First-principles data

r²SCAN+SOC run on CdSn4Te5 in I4 finished: density of states within about 0.2 eV of the Fermi level = 0.107 states/eV per atom
DFT-PBEsol run on Cu2PtCo in I-4m2 finished: density of states within about 0.2 eV of the Fermi level = 1.012 states/eV per atom, mean Fermi velocity = 2.595 10⁵ m/s, spin polarisation near the Fermi level = -67.18 %, largest spin moment on one atom = 1.703 μB
optPBE-vdW run on Y3Se2 in R-3m finished: density of states within about 0.2 eV of the Fermi level = 0.921 states/eV per atom
DFT-HSE06 run on ZnPd4Ti4 in I4/mmm finished: density of states within about 0.2 eV of the Fermi level = 0.534 states/eV per atom
optPBE-vdW run on CoIrLa6(10-10) slab in R-3, film thickness 5.9 Å finished: density of states within about 0.2 eV of the Fermi level = 1.157 states/eV per atom
DFT-r2SCAN run on TiHf4C5(100) slab in I4/m, film thickness 3.6 Å (remark: doubtful) finished: density of states within about 0.2 eV of the Fermi level = 0.227 states/eV per atom
rev-vdW-DF2 run on AgAuPd, thin film exposing the (100) face, film thickness ~9 Å, plane indexed on the ordered lattice, Cd replacing the outermost Ag atoms finished: density of states within about 0.2 eV of the Fermi level = 0.401 states/eV per atom
DFT (LDA) run on CoRh4(001) slab in C2/m, film thickness 16.8 Å finished: density of states within about 0.2 eV of the Fermi level = 1.637 states/eV per atom, spin polarisation near the Fermi level = -7.52 %, largest spin moment on one atom = 1.543 μB
rev-vdW-DF2 run on Rh3Ti(10-10) slab in P63/mmc, film thickness 9.4 Å finished: density of states within about 0.2 eV of the Fermi level = 0.928 states/eV per atom
DFT (LDA) run on Ru4Pt in P63/mmc finished: density of states within about 0.2 eV of the Fermi level = 0.963 states/eV per atom
DFT (LDA) run on RhPd5 in P4/mmm finished: density of states within about 0.2 eV of the Fermi level = 2.046 states/eV per atom
r²SCAN+rVV10 run on Al4RhY2Ge2(101) slab in I4/mmm, film thickness 8.1 Å finished: density of states within about 0.2 eV of the Fermi level = 0.566 states/eV per atom
DFT-r2SCAN run on GaPd2Ca2(100) slab in C2/c, film thickness 14.3 Å finished: density of states within about 0.2 eV of the Fermi level = 0.457 states/eV per atom
DFT-r2SCAN run on Ti3Se2 in I4/mmm, 2D sheet, 1-layer finished: density of states within about 0.2 eV of the Fermi level = 0.412 states/eV per atom
DFT-r2SCAN run on TaNb2O6 in P42/mnm, (001) surface, 4.4 Å film finished: density of states within about 0.2 eV of the Fermi level = 0.562 states/eV per atom
DFT-r2SCAN run on Mn2VS4 in C2/m, (110) surface, 9.2 Å film finished: density of states within about 0.2 eV of the Fermi level = 0.443 states/eV per atom, spin polarisation near the Fermi level = 100 %, largest spin moment on one atom = 4.242 μB